| Compound | Symmetry | System | Theory | Remark | Result |
|---|---|---|---|---|---|
| reduced-density amorphous InGaZnO₄ (ρ = 4.75 g cm⁻³) | - | O atom (neighbours Ga at 1.84 Å (which has 4 O), Zn at 1.98 Å (4 O), In at 2.11 Å (5 O); 3.14 Å from the defect) at an O vacancy (charge +2; the missing O was bonded to 2 In and 1 Ga; nearest metals In at 2.2 Å, Ga at 2.3 Å, Zn at 2.8 Å and In at 3.3 Å) | r2SCAN with half a core hole | such values missed their lab check; a learned potential made the glass; includes a lasting rearrangement of the glass | chemical shift of the O K absorption edge onset vs. the same atom with the defect absent 0.10 eV; O K-edge XAS spectral centroid relative to that of the same atom in the absence of the defect -0.36 eV |
| Mo on W's site beside an adatom of H in free-standing monolayer 2H-WS2 | - | - | dielectric-dependent range-separated hybrid r2SCAN | such values missed their lab check | acceptor level (0/1−) above Ev 2.37 eV; acceptor level (0/1−) below Ec 0.56 eV; ε(0/-1) vs. vacuum -4.06 eV |
| m-zirconia | - | Na at the Zr position | DD-RSH-CAM | a further charge may be stable | highest stable charge state 1 e; lowest stable defect charge state -3 e |
| aluminum nitride | - | Si at the N position, μ_tot(q = +4) = 1 μB, μ_tot(q = +3) = 2 μB | HISS | it has rearranged away from the named sites; one charge is never the lowest (negative U); an unsure charge correction; one vibration describes it poorly; such barriers missed their lab check, and real ones can be far lower | Marcus barrier for conduction-band electron capture by the +4 charge state 1.46 eV; Eb (Marcus), hole capture, q = +3 0.01 eV |
| low quartz (silica) | - | Al at the Si position neighboring F at an interstitial site, q = -1, S = 1/2, approximately C1 symmetry | DD-PBE0 on HSE06 geometries | - | N↑ − N↓ summed over all Al atoms 0.00 electrons; N↑ − N↓ summed over all F atoms 0.21 electrons; N↑ − N↓ summed over all O atoms 0.81 electrons; N↑ − N↓ summed over all Si atoms -0.02 electrons |
| HfF₄ (100) with one HfF₄ unit added | - | reaction Hf* + 4 F* + Zn(C2H5)2(g) → HfF3(C2H5)(g) + ZnF(C2H5)(g) at the added Hf atom (originally bonded to 6 F), 1.52 nm² slab cell | RPBE//r2SCAN+rVV10 | r2SCAN+rVV10 missed its lab check on which materials etch | ΔE_rxn per atom removed (overall reaction) 0.91 eV |
| bare Ru(0001) | - | reaction MoCl5 → MoCl4* + Cl* at a full inhibitor layer of acetic acid (bound by AcOH → C2H3O2* + ½ H2; 7.6 per nm²), 1.57 nm² cell | optB88-vdW//r2SCAN+rVV10 | not checked against measurements; a product has no bond to the surface, and might desorb; the inhibitors move aside, over an unknown barrier | reaction energy with the products still adsorbed, referenced to the separated reactants -0.12 eV |
| beta-silicon nitride | #176 | As at the N position, N Wyckoff site 6h, +2 charge state, As displaced into a vacancy-interstitial-like configuration, defect density 1 × 10²⁰ cm⁻³, without phonon-carrier scattering | PBEsol (partly with r2SCAN force constants) + T-matrix and Boltzmann transport | the same calculation in r2SCAN missed its lab check on dopants that give free carriers; the defect's scattering is probably a little low; this method makes the pure crystal's conductivity far too high | κL (⊥ c, 300 K) 39.2 W/m·K; lattice contribution to the thermal conductivity in the c direction at room temperature 64.7 W/m·K |